First-principles data

ZnAlON [P3m1], temperature: 300, grain: 20 | HSE06 | lattice contribution to the thermal conductivity at room temperature, maximum over all directions (Boltzmann transport, HSE06) 66.01 W/m-K | isotropic average of κ_l at room temperature in the absence of isotopic disorder (HSE06 Boltzmann transport calculation) 64.92 W/m-K | τ_4ph⁻¹/τ_tot⁻¹ for heat-carrying phonons at room temperature (HSE06, Boltzmann equation) 5.4 % | κ-weighted median phonon MFP (HSE06, BTE, 300 K) 182.0 nm | 300 K lattice thermal conductivity (LTC) along a from the Peierls–Boltzmann equation using HSE06 66.01 W/m-K | HSE06 phonon thermal conductivity in the b direction at room temperature from Boltzmann transport theory 66.01 W/m-K
CuMg₉O₁₀ [C2/m, monoclinic] | r²SCAN+U | mean atomic volume 9.3 Å^3/atom
Cu₃Ga [I4/mmm, tetragonal] | PBEsol | bulk elastic modulus 152 GPa
AgZnBeAlSe4 [I-4] | HSE06 | magnetic moment 0.00 μ_B/atom
LuCu₂ScS₄ [P3m1, trigonal], temperature: 300 | Boltzmann equation in r²SCAN | directionally averaged lattice contribution to the thermal conductivity at room temperature (DFT, r2SCAN) 4.27 W/m-K | 300 K lattice thermal conductivity (LTC) in the lowest-κ direction from r2SCAN Boltzmann transport calculations 2.87 W/m-K | lattice thermal conductivity anisotropy ratio κ_max/κ_min at room temperature (BTE, r2SCAN) 1.73 | mean relative phonon linewidth at room temperature (r2SCAN) 3.5 % | coherence fraction κ_C/(κ_P + κ_C) at room temperature from r2SCAN BTE calculations 3.86 %
BiSe₂ [C2/m, monoclinic] | r²SCAN+rVV10 | bulk elastic modulus 32 GPa
ZrPtSi [F4̄3m, cubic], temperature: 300, bands: hse06, carriers: holes, doping: 19 | phonons at Γ and the response to a field (r²SCAN) | static dielectric constant ε_s (AMSET input) 18.8 | effective energy of the polar optical phonons 29 meV
mariinskite (BeCr₂O₄), temperature: 600 | r²SCAN+U (remark: without scattering by spins) | maximum directional κ_L at 600 K from the r2SCAN+U phonon Boltzmann transport equation 21.88 W/m-K | orientation-averaged κ_ph at 600 K with all elements monoisotopic (Boltzmann transport, r2SCAN with a Hubbard U correction) 19.59 W/m-K | r2SCAN+U phonon thermal conductivity in the a direction at 600 K from Boltzmann transport theory 16.50 W/m-K | κ_lat,b (600 K, BTE, r²SCAN+U) 19.91 W/m-K | phonon thermal conductivity in the c direction at 600 K from the BTE with r2SCAN+U force constants 21.88 W/m-K